Calculated properties

[rev-vdW-DF2] TiV2NiSi2 (space group R-3m) (remark: doubtful: the average over energy may be far from the value at the Fermi level itself, and can even change the other way): density of states within about 0.2 eV of the Fermi energy = 1.087 states/eV per atom
[DFT-PBEsol] HfVCSi (space group R3m): density of states within about 0.2 eV of the Fermi energy = 0.702 states/eV per atom, average electron speed at the Fermi level = 2.830 10⁵ m/s, spin polarisation in the vicinity of the Fermi level = -0.45 %, largest atomic spin magnetic moment = 0.327 Bohr magnetons
[DFT-PBEsol] Y3Pt (space group Cmcm), at 6 GPa: density of states within about 0.2 eV of the Fermi energy = 1.074 states/eV per atom
[DFT-r2SCAN] VCuAl (space group P4/nmm), -1.5% biaxial strain in the (100) plane, other dimensions held: density of states within about 0.2 eV of the Fermi energy = 0.496 states/eV per atom, mean in-plane stress σ∥ (positive = tensile) = -5.467 GPa
[OFR2] Pt4HgCu5 (space group P4/mmm): density of states within about 0.2 eV of the Fermi energy = 0.660 states/eV per atom
[DFT-r2SCAN] HfCo2NiGe2 (space group P-4m2), in the HfPd2NiGe2 lattice: density of states within about 0.2 eV of the Fermi energy = 0.756 states/eV per atom, spin polarisation in the vicinity of the Fermi level = -17.42 %, largest atomic spin magnetic moment = 1.464 Bohr magnetons
[r²SCAN-L] Mg4Pt2GaSn (space group P-6m2), +0.5% uniaxial deformation along [1-100]: density of states within about 0.2 eV of the Fermi energy = 0.178 states/eV per atom
[SOGGA] InB3NP3 (space group Pm), at 6 GPa: density of states within about 0.2 eV of the Fermi energy = 0.201 states/eV per atom
[WC] Ni2Nb2Si3Ge (space group P4mm), in the Ni2Mo2Si3Ge lattice: density of states within about 0.2 eV of the Fermi energy = 0.682 states/eV per atom
[DFT-PBEsol] NiPd3Ge4 (space group Pm): density of states within about 0.2 eV of the Fermi energy = 0.285 states/eV per atom
[DFT-r2SCAN] Cr3Si-type Ti3Pt, under +0.75% shear between [110] and [001]: density of states within about 0.2 eV of the Fermi energy = 1.194 states/eV per atom, strain energy per atom = 0.149 meV/atom, tangential stress = 0.397 GPa
[LAK] YLu2Au3 (space group P4/mmm): density of states within about 0.2 eV of the Fermi energy = 0.490 states/eV per atom
[GFN1-xTB (tight binding)] WMo2ReS8, nanosheet, uniaxial ε = -2% along the shortest lattice translation: density of states within about 0.2 eV of the Fermi energy = 0.360 states/eV per atom, strain energy per atom = 3.720 meV/atom, σ2D (uniaxial, tensile positive) = -1.710 N/m
[DFT-HSE06] ordered In0.6Ga0.4Bi (space group P4/mmm) (remark: doubtful): density of states within about 0.2 eV of the Fermi energy = 0.430 states/eV per atom
[DFT-PBEsol] Au6SnBi (space group Pmm2): density of states within about 0.2 eV of the Fermi energy = 0.324 states/eV per atom
[DFT-PBEsol] InMnVBr6 (space group P312): density of states within about 0.2 eV of the Fermi energy = 0.627 states/eV per atom, spin polarisation in the vicinity of the Fermi level = 99.95 %, largest atomic spin magnetic moment = 4.181 Bohr magnetons
[DFT (LDA)] TiMo2S2Se4 (space group P3m1): density of states within about 0.2 eV of the Fermi energy = 0.266 states/eV per atom
[optB88-vdW] RuB (space group P-6m2), -1.6% uniaxial deformation along [11-20]: density of states within about 0.2 eV of the Fermi energy = 0.283 states/eV per atom, average electron speed at the Fermi level = 6.498 10⁵ m/s, strain energy per atom = 3.553 meV/atom, applied uniaxial stress (σ > 0 for tension) = -7.293 GPa
[vdW-DF-cx] MgCd3Ga5 (space group Fmm2), under +2.4% shear between [100] and [001]: density of states within about 0.2 eV of the Fermi energy = 0.362 states/eV per atom
[DFT-PBEsol] Mn3Co3Pt2Ni2 (space group P4mm): density of states within about 0.2 eV of the Fermi energy = 1.217 states/eV per atom, spin polarisation in the vicinity of the Fermi level = 12.95 %, largest atomic spin magnetic moment = 2.839 Bohr magnetons
[M06-SX] Mo3Ag (space group Pm-3n): density of states within about 0.2 eV of the Fermi energy = 0.475 states/eV per atom
[DFT-PBEsol] PdNi3S4 (space group P-43m): density of states within about 0.2 eV of the Fermi energy = 0.913 states/eV per atom
[DFT-r2SCAN] IrCu2Ni (space group I4/mmm) (remark: doubtful: the average over energy may be far from the value at the Fermi level itself, and can even change the other way): density of states within about 0.2 eV of the Fermi energy = 1.314 states/eV per atom
[vdW-DF3-opt1] TaWHf2C4 (space group C2/m): density of states within about 0.2 eV of the Fermi energy = 0.310 states/eV per atom